Simulation summary

formula  space group  system  theory  result
monoclinic ZrNi3Ge2Si2  Pm  -  DFT-r2SCAN  density of states within about 0.4 eV of the Fermi level 0.382 states/eV per atom
trigonal Sc2Zr3N4  P-3m1  Ti_Sc center, 1 out of 8  MS-PBEl  density of states within about 0.4 eV of the Fermi level 0.371 states/eV per atom; spin polarisation near the Fermi level -6.02 %; largest spin moment on one atom 0.109 μB